Simulation summary

Calculations on La2Rh4Zn5In (space group Cmmm) with r2SCAN yield an In–neighbour distance averaged over the 8 closest atoms of 2.730 Å.
With r2SCAN, we obtain for Ca2Mg3InZn4 (space group C222) an In–neighbour distance averaged over the 8 closest atoms of 2.918 Å.